Task: estimate the LAK on r2SCAN geometries result for InGaZnO4 (R3m) with Si on 6.25% of the In sites (7.7×10²⁰ cm⁻³) (crystal with Ga and Zn in separate layers, periodic array of neutral dopants, at the undoped r2SCAN lattice, no spin-orbit coupling) (remark: the same calculation in HSE06 missed its lab check).
Answer: calculated change in the band gap (undoped host with as many electrons in jellium) 0.010 eV, rise of the absorption edge (undoped host with as many electrons in jellium) 0.990 eV, optical effective mass (undoped host with as many electrons in jellium) 0.393 m_e and unscreened plasma energy (undoped host with as many electrons in jellium) 1.64 eV

Task: estimate the a mean-field microkinetic model on optB88-vdW//rev-vdW-DF2 (worse than guessing on published processes) result for thermal ALD of Ir on Ir(111) using Ir(EtCp)(CHD) and N<sub>2</sub>H<sub>4</sub> (doses: 10 Pa for 2 s then 100 Pa for 10 s, with 5 s purges, chd: 1,3-cyclohexadiene) (remark: this model missed its lab check; the model has no sink for the precursor's carbon, so any that stays limits growth; self-limited growth, with solid C favoured).
Answer: net Ir growth per cycle (400 °C) 1.9 atoms/nm²

Q: What does ωB97M-V/SMD//B3LYP-D4 give for the intermediate in the aqueous cleavage of the Si-Si bond of Si(SiH3)(PH2)(OH)-SiH3 (a cluster model of silicon with phosphorus) by water (3 further explicit waters, in pure water, associative path; at this point: adduct)?
A: The Si-Si Wiberg bond order (bond to the leaving group) is 0.76, the intrinsic atomic orbital charge on the central Si is 0.89 e and the intrinsic atomic orbital charge on the leaving Si is 0.13 e.

Q: What does r2SCAN+rVV10 give for monoclinic (P21/c) ZrO2 with Te on 3.12% of the cation sites (stress-free, one quasi-random Zr31TeO64 cell)?
A: The density is 5.856 g/cm³ and the effective polar phonon frequency is 344 cm-1.

Q: What does harmonic transition-state theory on optB88-vdW//rev-vdW-DF2 give for the reaction CH2CO* → CH2C* + O* on Ru(10-11) (remark: the same calculation in rev-vdW-DF2 missed its lab check on barriers)?
A: The log10 of the forward rate constant in s⁻¹ (200 °C) is 5.1, the log10 of the forward rate constant in s⁻¹ (300 °C) is 6.6, the log10 of the forward rate constant in s⁻¹ (400 °C) is 7.6, the log10 of the backward rate constant in s⁻¹ (300 °C, per site at unit coverages) is -1.2 and the log10 of the reaction probability per collision from the gas (300 °C) is 0.0.

Q: What does HISS give for a Si atom occupying a N lattice site (SiN) in wurtzite GaN (net magnetization 1 μB (q = +2), 2 μB (q = +1), metastable geometry for q = +2) (remark: one charge is never the lowest (negative U); the same atoms are lower as another defect; the carrier changes its orbital on the way; such barriers missed their lab check, and real ones can be far lower)?
A: The Marcus capture barrier (hole capture at charge +1) is 0.00 eV.

Q: What does r2SCAN on r2SCAN+rVV10 geometries give for an N atom (in H6NSi2; bonded to 2 Si, and to Hf of the surface) of reacted trisilylamine (split into SiH3 (on O) and H6NSi2 (on Hf)) on clean m-HfO<sub>2</sub>(-111) (adsorbed at an areal density of 0.76/nm²) (remark: other products may be lower)?
A: The Bader charge of N (ground state) is -2.15 e, the Bader charge of N (with the core hole, counting its charge) is -1.64 e and the adsorbate's gain of Bader electrons with the core hole (which overstates the charge transfer) is 0.25.

Q: What does ωB97M-V//ωB97X-D3(BJ) give for the formation of the I⁺/CN⁻ ion pair in electron collisions with free ICN molecules (parent molecule: cyanogen iodide) (remark: not checked against measurements)?
A: The thermochemical threshold energy at 0 K is 9.62 eV.

Task: estimate the HSE06 on r2SCAN geometries result for an O atom (neighbours Ga at 1.90 Å (which has 4 O), Ga at 1.93 Å (3 O), Zn at 2.12 Å (5 O), In at 2.48 Å (6 O); 2.84 Å from the defect) at an O vacancy (charge +1; the missing O was bonded to 1 In and 2 Ga; nearest metals Ga at 1.7 Å, In at 2.1 Å, Ga at 2.6 Å, Ga at 2.6 Å and Ga at 3.4 Å) in amorphous In-Ga-Zn-O (In:Ga:Zn = 2:3:1) (remark: a learned potential made the glass; this form is never the stable one in HSE06).
Answer: net s spin on the atom (in its PAW sphere) 0.009 electrons and net p spin on the atom (in its PAW sphere) 0.070 electrons

Q: What does r2SCAN on HSE06 geometries give for a Sn atom occupying a Si lattice site (SnSi) in quartz (SiO<sub>2</sub>) in P3<sub>2</sub>21, No. 154 (charge -1, spin 1/2, about C1 symmetry, nucleus: O with 1 Si at 1.57 Å and 1 Sn at 1.99 Å, 1.99 Å from the atom with the most spin) (remark: a lower, rearranged state exists)?
A: The quadrupole coupling eQVzz/h of ¹⁷O is -4.89 MHz and the net spin on the atom (in its Voronoi cell) is 0.021 electrons.

Q: What does RPBE + transition-state theory with r2SCAN vibrations give for ScSi in Cmcm, No. 63 (0.2 at.% Si-rich) (remark: the same calculation in r2SCAN missed its lab check on diffusion in compounds; a lower path may exist)?
A: The Arrhenius activation energy at 300 °C of the net-transport (not tracer) diffusivity of Si (along a) is 2.00 eV, the log10 of the net-transport (not tracer) diffusivity of Si in cm²/s at 100 °C (along a) is -33.1, the log10 of the net-transport (not tracer) diffusivity of Si in cm²/s at 300 °C (along a) is -23.6 and the log10 of the net-transport (not tracer) diffusivity of Si in cm²/s at 400 °C (along a) is -21.0.

Task: estimate the DD-PBE0 on HSE06 geometries result for an Ir atom occupying a Ga lattice site (IrGa) in InGaZnO<sub>4</sub> in P2/m, No. 10 (Ga and Zn ordered in rows, charge +1, spin 1/2, about Cs symmetry, nucleus: In with 6 O at 2.16 to 2.23 Å, 5.0 Å from the atom with the most spin, mean of 2 alike) (remark: the isotropic part lacks core polarization).
Answer: isotropic ¹¹⁵In hyperfine coupling a 3.22 MHz and axial ¹¹⁵In hyperfine coupling b (A∥ = a + 2b) 0.19 MHz